Formula	Theory	Result
Al_Ge substitutional defect with 3 Ti, 1 Ge and 2 Si neighbours in the a-Ti0.33(Si,Ge)0.67 contact layer on Si0.5Ge0.5 (site 6 of sample 3)	r2SCAN	change in volume relative to the undoped structure -1.38 Å^3; energy left over after taking out the dopant atom 0.00025 eV; abs(ΔV) remaining after removal of the dopant 0.12 Å^3
C for Si in the film (site 12, with 8 Ti and 1 Si as neighbours) at a contact of amorphous Ti0.50Si0.50 on Si, sample 18	r²SCAN (our DFT code, on VASP's structure, k points: 3)	energy of segregation from the bulk 0.09 eV; electron SBH shift 0.052 eV
Si hopping along NH(for O)-Si⁴⁺-O at a Si(001)/SiO2 interface, model A (around 28: Si-O-Si 148° and 148°)	HSE06	ΔE of the hop -0.560 eV; migration barrier 0.72 eV
S for Si in plane 2 (site 1, with 1 Ti and 4 Si as neighbours) at a contact of amorphous Ti0.50Si0.50 on Si, sample 11	r2SCAN	change in volume relative to the undoped structure 6.16 Å^3; energy left over after taking out the dopant atom 0.00089 eV; abs(ΔV) remaining after removal of the dopant 0.064 Å^3
atomic oxygen on the Os monolayer supported on Pt(111) at a strain of +8.95%	PET-MAD (a learned potential)	O adsorption energy at 1/4 ML coverage -5.73 eV; E_ads(O) from 1/4 to 1/2 ML -4.07 eV; differential O chemisorption energy (1/2 → 1 ML) -2.30 eV; ν(O–surface) at 1/4 ML coverage 379 cm⁻¹
Ge hop at Si(110)/SiO2 (interface model A, path Si¹⁺-O-C with C replacing Si²⁺, across #10, Si-O-Si = 139°, strain ε = +4.2%)	HSE06 (VASP, on a learned potential's structure)	migration barrier 1.84 eV
wide model 3 of the a-Ti0.50Si0.50/Si interface with Al_Si in plane 4 (site 3, 4 Si in the first shell)	r²SCAN (VASP, relaxed, k points: 3)	energy of segregation from the bulk -0.9 eV; electron SBH shift 0.259 eV; change in volume relative to the undoped structure 1.16 Å^3
atomic oxygen on the Rh monolayer supported on Pt(111) at a strain of +7%	the mean of r²SCAN and BEEF-vdW	O adsorption energy at 1/4 ML coverage -2.63 eV; E_ads(O) from 1/4 to 1/2 ML -2.10 eV; differential O chemisorption energy (1/2 → 1 ML) -1.75 eV; work-function change Δφ at 1/4 monolayer 0.29 eV; ν(O–surface) at 1/4 ML coverage 340 cm⁻¹; ΔE_swap of the top two layers with O adsorbed 0.20 eV/atom
Ir Σ9(221) grain boundary with a vacancy at the loose site	r²SCAN (our DFT code, on a learned potential's structure, coarse mesh)	mean segregation energy ΔE_seg per point defect -1.38 eV; EGB 1.50 J m⁻²
(11-21) ruthenium grain boundary containing an interstitial oxygen impurity in cavity 1	r²SCAN (VASP, on a learned potential's structure, cutoff ev: 450, mesh ang: 32, semicore: True)	mean segregation energy ΔE_seg per point defect -0.88 eV; EGB 0.36 J m⁻²
second configuration of the Σ9(114) grain boundary in copper	HSE06 (our DFT code, on a learned potential's structure, coarse mesh)	EGB 0.652 J m⁻²
calcium diffusion step along an O-Si⁴⁺-O unit in +2.0%-strained amorphous SiO2 (structure A, around site 98, 142° and 140° Si-O-Si bridges)	r²SCAN (CP2K, on a learned potential's structure)	formation energy (reference: atom in c-Si) -0.85 eV
elementary silicon diffusion step along the O–Si⁴⁺–O linkage in model A of the Si(001)–SiO2 boundary with +0.3% applied strain (around site 17, Si–O–Si = 142° and 165°)	r²SCAN (VASP, on a learned potential's structure)	migration barrier 0.34 eV
Σ13(510) grain boundary in Mo with S at interstitial sites 1 and 2	LDA (VASP, on a learned potential's structure)	mean segregation energy ΔE_seg per point defect -2.22 eV
Li migration in the +1 charge state along O-Si⁴⁺-O at the Si(001)/SiO2 interface (model A, around site 30, Si-O-Si angles 161° and 154°)	r²SCAN (VASP, relaxed, mesh: 1, repeats: 2x2x1)	migration barrier 0.94 eV
substitutional B on Si site 3 (3 Co and 2 Si neighbors) in layer 1 of the a-Co0.50Si0.50/Si interface (sample 4)	a tunnelling model on HSE06 with spin–orbit coupling	log10(contact resistivity in ohm-cm²) -9.07
As_Ge substitutional defect with 5 Ti, 1 Ge and 1 Si neighbours in the a-Ti0.33(Si,Ge)0.67 contact layer on Si0.5Ge0.5 (site 5 of sample 2)	a tunnelling model on HSE06 with spin–orbit coupling	log10(contact resistivity in ohm-cm²) -8.47
O/Y(0001) (ε = +2%)	r²SCAN (our DFT code, four layers)	O adsorption energy at 1/4 ML coverage -6.73 eV
C-doped a-Ti0.50(Si,Ge)0.50/Si0.5Ge0.5 contact (sample 1, dopant on Ge site 3 in plane 4, with 2 Ge and 2 Si neighbors)	r2SCAN	change in volume relative to the undoped structure -16.5 Å^3; energy left over after taking out the dopant atom 0.0016 eV; abs(ΔV) remaining after removal of the dopant 0.013 Å^3
(10-11) GB in Ru interstitially doped with C at positions 2 and 3	r2SCAN	mean segregation energy ΔE_seg per point defect -0.44 eV; EGB -0.51 J m⁻²; excess volume Vex 0.908 angstrom; grain boundary specific resistivity 0.887 fΩ m²
substitutional In on Si site 1 of plane 3, with 4 Si nearest neighbors, in sample 7 of an amorphous Ti0.50Si0.50 contact to Si	HSE06 (our DFT code, unrelaxed, spin orbit: False)	energy of segregation from the bulk -0.92 eV; electron SBH shift 0.563 eV
a (10-12) grain boundary in Ru	LDA (CP2K, on a learned potential's structure, mesh ang: 28, transmission mesh ang: 130)	grain boundary specific resistivity 0.539 fΩ m²
oxygen on Pd(111), after 10 L of O2 at 450 K	r²SCAN (VASP)	differential O adsorption energy at the final coverage -1.59 eV; integral adsorption energy per O atom -1.60 eV
Σ9(114) grain boundary in Cu with O at interstitial site 1	r²SCAN (our DFT code, on a learned potential's structure, mesh ang: 32)	mean segregation energy ΔE_seg per point defect -0.75 eV
As for Si in plane 1 (site 3, with 4 Co and 2 Si as neighbours) at a contact of amorphous Co0.50Si0.50 on Si, sample 2	HSE06 with spin–orbit coupling	energy of segregation from the bulk -0.68 eV; electron SBH shift -0.230 eV
O adsorbed on monolayer Re on Os/Ru(0001) under +0.6% strain	RPA (VASP, free layers: 2, k points: 12, layers: 4)	differential O chemisorption energy (1/2 → 1 ML) -3.05 eV
P for Si in plane 2 (site 2, with 4 Si as neighbours) at a contact of amorphous Ni0.50Si0.50 on Si, sample 2	r²SCAN (VASP, relaxed)	energy of segregation from the bulk -0.67 eV; electron SBH shift -0.397 eV; change in volume relative to the undoped structure -1.38 Å^3
atomic oxygen on the Pt monolayer supported on Ir(111) at a strain of +4.5%	the mean of r²SCAN and BEEF-vdW	O adsorption energy at 1/4 ML coverage -0.99 eV; ν(O–surface) at 1/4 ML coverage 413 cm⁻¹; ΔE_swap of the top two layers with O adsorbed -0.010 eV/atom
Σ13(320) Rh grain boundary with C substituted at the tight site	r2SCAN	excess volume Vex 0.576 angstrom; grain boundary specific resistivity 0.443 fΩ m²
H3Si–OCH3 + HF	CCSD(T) at the basis limit	activation barrier 0.700 eV
substitutional Sn on Si site 4 of plane 3, with 4 Si nearest neighbors, in sample 15 of an amorphous Ti0.50Si0.50 contact to Si	HSE06 with spin–orbit coupling	energy of segregation from the bulk -0.11 eV; electron SBH shift -0.02 eV
O/Rh(111) (ε = +3%)	r²SCAN (our DFT code, four layers)	O adsorption energy at 1/4 ML coverage -2.25 eV; work-function change Δφ at 1/4 monolayer 0.37 eV